{"compound": "(001)-oriented monoclinic IrSbP surface", "space_group": "P21/c, No. 14", "system": "8.6 Å film", "method": "DFT-HSE06", "remark": "doubtful", "work function [eV]": 4.76}
{"compound": "tetragonal ZrTi2Pt9", "space_group": "P4/mmm, No. 123", "system": "neutral platinum vacancy (VPt) (site 4 of 4), 24-atom cell, from the pure elements", "method": "SevenNet-l3i5 (machine-learned potential)", "E_form [eV]": 1.73}
{"compound": "tetragonal WPt6Ni", "space_group": "P4/mmm, No. 123", "method": "DFT-PBEsol", "remark": "doubtful", "net magnetization [μB/atom]": 0.11}
{"compound": "Ru5Rh", "space_group": "C2/m", "system": "(100) surface, 14.1 Å film", "method": "TM", "remark": "doubtful: it includes the strain energy of another functional's geometry", "specific surface energy [J/m2]": 3.62}
{"compound": "tetragonal La2Y2Ge2O", "space_group": "I4/mmm, No. 139", "system": "nitrogen substituting for oxygen (NO), 1 in 5", "method": "DFT-HSE06", "remark": "doubtful: the average over energy may be far from the value at the Fermi level itself, and can even change the other way", "density of states within about 0.4 eV of the Fermi energy [states/eV per atom]": 0.612}
{"compound": "R-Nb2O5", "method": "DFT-HSE06", "unit cell dimension a [Å]": 12.82, "unit-cell parameter b [Å]": 3.814, "c [Å]": 3.980, "theoretical density [g/cm³]": 4.535, "average distance from each atom to its closest neighbor [Å]": 1.841, "angle β between the conventional lattice vectors a and c [°]": 90.62, "observed": "Nb2O5 (phase not stated): density 4.5 g/cm³"}
{"compound": "CoSi", "space_group": "Pnma", "system": "(100) surface, 10.6 Å film", "method": "rMS-RPBEl", "density of states within about 0.2 eV of the Fermi energy [states/eV per atom]": 0.471, "spin polarisation near the Fermi level [%]": 5.43, "largest single-site spin moment (m_max) [Bohr magnetons]": 1.182}
{"compound": "(010)-oriented orthorhombic Sc4ZrN5 surface", "space_group": "Immm, No. 71", "system": "6.7 Å film", "method": "DFT-PBEsol", "specific surface energy [J/m2]": 1.49}
{"compound": "rhombohedral CdB2GeO6", "space_group": "R-3, No. 148", "system": "indium substituting for boron (InB), 1 in 8", "method": "vdW-DF-cx", "remark": "doubtful: it includes the strain energy of another functional's geometry", "substitution energy E_sub [eV]": 4.64}
{"compound": "trigonal Ga2AlN3", "space_group": "P3m1, No. 156", "method": "DFT-r2SCAN", "unit cell dimension a [Å]": 3.160, "c [Å]": 15.39}
{"compound": "monoclinic LiCrP2O7", "space_group": "P21, No. 4", "method": "DFT-HSE06", "theoretical largest eigenvalue gap in the neighborhood of the Fermi level [eV]": 4.659, "theoretical gap between the highest occupied and lowest unoccupied levels [eV]": 4.659, "largest single-site spin moment (m_max) [Bohr magnetons]": 2.590}
{"compound": "monoclinic Pt3SeS5", "space_group": "Cm, No. 8", "method": "HSE06+D3", "theoretical VBM–CBM gap [eV]": 1.16}
{"compound": "orthorhombic SnTeS4", "space_group": "Pmn21, No. 31", "system": "sheet, 4 layers", "method": "PBEsol+D3(BJ)", "theoretical VBM–CBM gap [eV]": 0.70}
{"compound": "(010)-oriented orthorhombic MgSc6Cu5 surface", "space_group": "Cmmm, No. 65", "system": "6.9 Å film", "method": "DFT-HSE06", "remark": "doubtful: it includes the strain energy of another functional's geometry", "specific surface energy [J/m2]": 1.34}
{"compound": "tetragonal CaCu2GeS4", "space_group": "I-42m, No. 121", "method": "DFT-PBEsol", "Debye temperature from elastic constants [K]": 249.8}
{"compound": "Ti2GaC MAX phase", "system": "thallium substituting for gallium (TlGa), 1 in 8", "method": "PET-OMAD-S (machine-learned potential)", "substitution energy E_sub [eV]": 0.74}